Calculated properties

[HSE06 hybrid DFT] AuLaN (space group P4/nmm), (100) face, 3.6 Å slab (remark: doubtful): density of states within about 0.2 eV of the Fermi energy = 0.159 states/eV per atom
[DFT (PBEsol)] WPt5 (space group Cmmm), (010) surface, 11.7 Å film: density of states within about 0.2 eV of the Fermi energy = 1.100 states/eV per atom
[r2SCAN+SOC] Hf4ZrC5 (space group I4/mmm), (110) surface, 6.9 Å film: density of states within about 0.2 eV of the Fermi energy = 0.139 states/eV per atom
[r2SCAN+SOC] AsCuFr (space group C2/m): density of states within about 0.2 eV of the Fermi energy = 0.618 states/eV per atom
[DFT-LDA] Sc6Se5Si, (010) surface slab, parent-cubic {110} orientation, with a thickness of about 12 Å: density of states within about 0.2 eV of the Fermi energy = 0.618 states/eV per atom
[r2SCAN+SOC] LaPt2Zn2 (space group I4/mmm), (100) face, 4.0 Å slab (remark: doubtful): density of states within about 0.2 eV of the Fermi energy = 0.394 states/eV per atom
[r2SCAN+SOC] VW5Mo6 (space group Immm), (001) surface, 6.6 Å film: density of states within about 0.2 eV of the Fermi energy = 0.829 states/eV per atom
[DFT (PBEsol)] Pd5Ag2 (space group C2/c), (001) surface, 3.6 Å film: density of states within about 0.2 eV of the Fermi energy = 1.535 states/eV per atom
[DFT-LDA] GeSiZr4 (space group P4/mcc), (101) face, 8.3 Å slab: density of states within about 0.2 eV of the Fermi energy = 0.892 states/eV per atom
[r2SCAN+D3(BJ)] Al2CaZn2 (space group P4/nmm), (110) face, 4.1 Å slab: density of states within about 0.2 eV of the Fermi energy = 0.523 states/eV per atom
[r2SCAN+SOC] BiSc5Se4 (space group Immm), (100) face, 7.8 Å slab: density of states within about 0.2 eV of the Fermi energy = 0.563 states/eV per atom
[r2SCAN+rVV10] AlNi2Ta (space group Fm-3m), (110) face, 8.4 Å slab: density of states within about 0.2 eV of the Fermi energy = 0.682 states/eV per atom
[r2SCAN meta-GGA] GeTh2, (101) surface slab, thickness t ≈ 12 Å: density of states within about 0.2 eV of the Fermi energy = 0.931 states/eV per atom
[DFT-LDA] CoGa2Mg, (010) surface slab, film thickness ~7 Å, plane indexed on the ordered lattice, Sn replacing the outermost Ga atoms: density of states within about 0.2 eV of the Fermi energy = 0.685 states/eV per atom
[r2SCAN meta-GGA] Al4Co3Mn (space group P4/mmm), (110) face, 10.0 Å slab: density of states within about 0.2 eV of the Fermi energy = 0.512 states/eV per atom, spin polarization ratio near the Fermi energy = -15.86 %, maximum atom-resolved spin moment = 3.438 μB
[DFT (PBEsol)] CoS4Ti2 (space group C2/m), (100) face, 5.5 Å slab: density of states within about 0.2 eV of the Fermi energy = 0.834 states/eV per atom, spin polarization ratio near the Fermi energy = 61.10 %, maximum atom-resolved spin moment = 0.417 μB
[r2SCAN meta-GGA] Hf3P4Ti (space group P3m1), (11-20) face, 5.4 Å slab: density of states within about 0.2 eV of the Fermi energy = 0.416 states/eV per atom
[r2SCAN meta-GGA] Ag4Ca5Zn (space group P4/mmm), (110) face, 10.3 Å slab: density of states within about 0.2 eV of the Fermi energy = 0.752 states/eV per atom
[DFT (PBEsol)] Ag2Al2Ba (space group I4/mmm), (100) face, 6.7 Å slab: density of states within about 0.2 eV of the Fermi energy = 0.485 states/eV per atom
[r2SCAN meta-GGA] HfInNiPt, (110) surface slab, thickness t ≈ 9 Å: density of states within about 0.2 eV of the Fermi energy = 0.615 states/eV per atom
[DFT-LDA] Mo6Ti (space group Fmmm), (001) face, 15.4 Å slab: density of states within about 0.2 eV of the Fermi energy = 0.807 states/eV per atom
[DFT (PBEsol)] CuGe2SrZn (space group P4/nmm) (remark: doubtful): density of states within about 0.2 eV of the Fermi energy = 0.294 states/eV per atom
[r2SCAN meta-GGA] Ni3V2 (space group Cmcm), (100) face, 19.0 Å slab: density of states within about 0.2 eV of the Fermi energy = 0.797 states/eV per atom, spin polarization ratio near the Fermi energy = 6.53 %, maximum atom-resolved spin moment = 1.110 μB
[r2SCAN meta-GGA] Co4Ir3 (space group P-1), (001) face, 11.6 Å slab: density of states within about 0.2 eV of the Fermi energy = 1.188 states/eV per atom, spin polarization ratio near the Fermi energy = -24.81 %, maximum atom-resolved spin moment = 2.030 μB